| crystal | case | theory | remark | isotropic ⁷⁵As hyperfine coupling a [MHz] | axial ⁷⁵As hyperfine coupling b (A∥ = a + 2b) [MHz] |
|---|---|---|---|---|---|
| GaAs | vacancy on the arsenic sublattice paired with a magnesium-on-gallium substitution, charge +1, spin 1/2, about C3v symmetry, nucleus: As with 4 Ga at 2.43 to 2.49 Å, 2.43 Å from the atom with the most spin, mean of 3 alike | PBEsol on HSE06 geometries | this charge is never the stable one; not fully relaxed; the isotropic part lacks core polarization; in a test radical the isotropic part was over 25% off the all-electron value | -1.64 | 5.69 |